Calculated properties

Calculations on inward diffusion of N at the stepped Ir(211) surface (the most weakly bound atom of an adsorbed layer of 5.5 N atoms/nm² (4 per cell), with the others left on the surface, from its most stable site up to 2.15 Å deep to that 2.15 to 4.3 Å deep) with rev-vdW-DF2 + harmonic transition-state theory (remark: not checked against measurements) yield a log10 of the rate coefficient in 1/s at 200 °C of -13.3, a log10 of the rate coefficient in 1/s at 300 °C of -8.7 and a log10 of the rate coefficient in 1/s at 400 °C of -5.4.